{"compound": "B20 PtAl", "space_group": "P2_13", "system": "Ir-for-Pt substitution (Ir_Pt), 1 in 16", "method": "TM", "D(E) averaged from about 0.4 eV below to about 0.4 eV above E_F [states/eV per atom]": 0.292}
{"compound": "Cr1 Pt9 Sc2", "space_group": "P4/mmm", "system": "Mn-for-Sc substitution (Mn_Sc), 1 in 4", "method": "BEEF-vdW", "D(E) averaged from about 0.4 eV below to about 0.4 eV above E_F [states/eV per atom]": 0.861, "DOS spin polarization near E_F [%]": 30.66, "total spin magnetic moment of the cell [μB]": 9.068, "maximum spin magnetic moment on a single atom [μB]": 3.854}
{"compound": "YCr2CoC", "space_group": "P4/mmm", "method": "PBEsol", "mean atomic volume [Å³ per atom]": 13}
{"compound": "Au2 Ga2 Hf1 La1", "space_group": "P-6m2", "system": "(11-20) surface plane, 8.9 Å film", "method": "PBEsol", "WF [eV]": 4.3}
{"compound": "Ca1 Mg3 Zn8", "space_group": "Cm", "system": "neutral missing Mg atom (v_Mg) (next to 4 Mg and 12 Zn), 36-atom cell, from the pure elements", "method": "SevenNet-l3i5 (machine-learned potential)", "energy of formation [eV]": 0.9}
{"compound": "Zr2Co2Sn", "space_group": "Cmmm", "system": "(100) surface, 7.8 Å film", "method": "PBEsol", "D(E) averaged from about 0.2 eV below to about 0.2 eV above E_F [states/eV per atom]": 0.782}
{"compound": "Co1 Rh1 V6", "space_group": "Pm-3", "method": "r²SCAN", "ΔH_f [eV atom⁻¹]": -0.3}
{"compound": "Au1 Cu1 Ir1 Ni5", "space_group": "Immm", "method": "LDA", "remark": "doubtful: the smearing may have much effect on the result", "DOS spin polarization near E_F [%]": -5.39, "maximum spin magnetic moment on a single atom [μB]": 0.089}
{"compound": "N2 Sn3 Y6", "space_group": "I4/mmm", "method": "SevenNet-0 (machine-learned potential)", "ΔH_f [eV atom⁻¹]": -1.1}
{"compound": "Mo1 Ta3 W2", "space_group": "P2/m", "system": "(100) surface plane, 8.4 Å film", "method": "PBEsol", "D(E) averaged from about 0.2 eV below to about 0.2 eV above E_F [states/eV per atom]": 0.924}
{"compound": "Co4 Cu1", "space_group": "I4/mmm", "system": "neutral missing Co atom (v_Co) (next to 12 Co), 25-atom cell", "method": "r²SCAN", "average nearest-neighbor outward relaxation at the defect site [Å]": -0.036, "maximum host-atom displacement Δr_max [Å]": 0.063}
{"compound": "Ag1 Cu3 Ni1 Rh1", "space_group": "I4/mmm", "method": "HSE06", "calculated VBM–CBM gap [eV]": 0.0}
{"compound": "CuAgAl12", "space_group": "C2/m", "method": "EAM (force field)", "isotropic aggregate V_S [km/s]": 2.904, "θ_D from elastic constants [K]": 382.9}
{"compound": "Au1 Pd4 W1", "space_group": "Pmmm", "method": "SevenNet-0 (machine-learned potential)", "ΔH_f [eV atom⁻¹]": -0.1}
{"compound": "Mn1 Pt6 Ti5", "space_group": "Immm", "system": "(001) surface plane, 11.8 Å film", "method": "PBEsol", "net spin moment [μB per atom]": 0.2}
{"compound": "IrIn3", "space_group": "Cmcm", "system": "(010) surface, 9.6 Å film", "method": "r²SCAN", "D(E) averaged from about 0.2 eV below to about 0.2 eV above E_F [states/eV per atom]": 0.453}